[r2SCAN+rVV10] BaBAsS4 (Pnma): electron effective mass for density of states calculations = 2.0 m_e, 300 K effective density of conduction-band states NC = 7.2e+19 cm^-3, CB1–CB2 separation = 0.00 eV, hole effective mass mp* = 2.0 m_e, hole DOS mass mdh = 2.9 m_e, Nv at room temperature = 1.2e+20 cm^-3
[r2SCAN+U] Sr5FeMo4O15 (P1): electron effective mass for density of states calculations = 4.2 m_e, 300 K effective density of conduction-band states NC = 2.1e+20 cm^-3, spacing of the two lowest conduction bands in the spin channel of the CBM = 0.06 eV, hole effective mass mp* = 3.6 m_e, hole DOS mass mdh = 7.1 m_e, Nv at room temperature = 4.8e+20 cm^-3
[r²SCAN] Mg3MoO6 (R-3): electron effective mass for density of states calculations = 8.7 m_e, 300 K effective density of conduction-band states NC = 6.4e+20 cm^-3, CB1–CB2 separation = 0.00 eV, hole effective mass mp* = 6.7 m_e, hole DOS mass mdh = 9.1 m_e, Nv at room temperature = 6.9e+20 cm^-3
[r2SCAN+U] K2MnSn3O8 (R3m): electron effective mass for density of states calculations = 0.42 m_e, 300 K effective density of conduction-band states NC = 6.7e+18 cm^-3, spacing of the two lowest conduction bands in the spin channel of the CBM = 1.79 eV, hole effective mass mp* = 2.8 m_e, hole DOS mass mdh = 8.1 m_e, Nv at room temperature = 5.8e+20 cm^-3
[r²SCAN] Rb2BaMo2O8 (R-3m): electron effective mass for density of states calculations = 6.2 m_e, 300 K effective density of conduction-band states NC = 3.9e+20 cm^-3, CB1–CB2 separation = 0.11 eV, hole effective mass mp* = 7.0 m_e, hole DOS mass mdh = 7.6 m_e, Nv at room temperature = 5.3e+20 cm^-3
[r²SCAN] La2HfO5 (Cmcm): electron effective mass for density of states calculations = 0.62 m_e, 300 K effective density of conduction-band states NC = 1.2e+19 cm^-3, CB1–CB2 separation = 0.87 eV, hole effective mass mp* = 2.7 m_e, hole DOS mass mdh = 6.1 m_e, Nv at room temperature = 3.8e+20 cm^-3
[r²SCAN] Ba3SrSn4O12 (Pmmm): electron effective mass for density of states calculations = 0.21 m_e, 300 K effective density of conduction-band states NC = 2.3e+18 cm^-3, CB1–CB2 separation = 2.34 eV, hole effective mass mp* = 2.2 m_e, hole DOS mass mdh = 5.0 m_e, Nv at room temperature = 2.8e+20 cm^-3
[r2SCAN+U] Ba2NdWO6 (C2/m): electron effective mass for density of states calculations = 1.7 m_e, 300 K effective density of conduction-band states NC = 5.6e+19 cm^-3, spacing of the two lowest conduction bands in the spin channel of the CBM = 0.15 eV, hole effective mass mp* = 3.2 m_e, hole DOS mass mdh = 4.2 m_e, Nv at room temperature = 2.1e+20 cm^-3